Computed values

crystal, case, method, maximum C-Ru-H angle [deg]
gaseous RuH(CO)3⁻, "singlet, anion of: tricarbonylhydridoruthenium", ωB97X-D3(BJ), 176
gaseous RuH(CO)3⁺, "singlet, cation of: tricarbonylhydridoruthenium", ωB97X-D3(BJ), 86